We ran MGGAC on rhombohedral LiThNSe [R-3m] and found that its electron effective mass is 0.64 electron masses.

When rhombohedral Sr4As2HBr [R-3m] is calculated with PBEsol, the electron effective mass is 0.73 electron masses.

We ran PBEsol on trigonal LiFeF6 [P312] (remark: doubtful) and found that its electron effective mass is 3.90 electron masses.

We ran PBEsol on tetragonal RbLiMgS2 [I-4m2] and found that its electron effective mass is 0.28 electron masses.